Task: estimate the PBE0-D3(BJ) result for the gas-phase reaction Si(NMe2)3(StBu) → Si(NMe2)3 + StBu.
Answer: interatomic distance from silicon to the sulfur atom of the leaving ligand in the reactant 2.150 angstrom, sum of Wiberg-Mayer bond orders to the leaving ligand 0.89, reciprocal of the compliance constant of the bond that breaks 211 N/m, atoms-in-molecules (AIM) charge on the leaving ligand in the reactant -0.71 e and electronic dissociation energy to unrelaxed fragments 389 kJ mol⁻¹